First-principles data

At the r²SCAN+D3(BJ) level, monoclinic ordered TaSe$_{0.25}$S$_{2.75}$ in Pm (under biaxial strain of +1% in the (010) plane) shows a volume of 19.2 Å³/atom.
At the HSE06 level, YCuF6 in R-3 (remark: doubtful: it relaxed to a cell whose proportions differ from the given one's by over 8%) shows a volume of 15.2 Å³/atom.
At the MACE-MPA-0 (machine-learned potential) level, monoclinic Co$_4$NiPt$_3$ in Cm shows a volume of 13.0 Å³/atom.
According to r²SCAN, monoclinic As$_2$GeO$_8$Pb in C2/m has a volume of 13.3 Å³/atom.
According to r²SCAN, rhombohedral As$_2$Ga$_6$InSb$_5$ in R3m has a volume of 27.9 Å³/atom.
According to PBEsol, rhombohedral BaMgZn$_2$ in R3m (uniaxial [0001] strain of +2%) has a volume of 26.8 Å³/atom.
At the LDA level, chalcopyrite-type Sb$_2$SnZn (uniaxial [100] strain of -1.5%) shows a volume of 29.9 Å³/atom.
According to MACE-MPA-0 (machine-learned potential), Sn<sub>2</sub>Cu<sub>2</sub>Ce in I4/mmm, #139 has a volume of 21.4 Å³/atom.